Computed values

compound, space group, functional, result
La3Ag, Imm2, DFT-r2SCAN, mean Bader atomic volume of lanthanum 31.9 Å³; mean Bader atomic volume of silver 32.5 Å³
YMg₃Ni₈, "R3m, rhombohedral", DFT-r2SCAN, ε_2 at 3 eV excluding the intraband (Drude) term 9.1; ε_2 at 5 eV excluding the intraband (Drude) term 6.7